Computed values

Compound  Space group  Functional  Calculated band gap in mBJ [eV]
vanadium nickel boride (VNiB)  No. 62  mBJ  0.00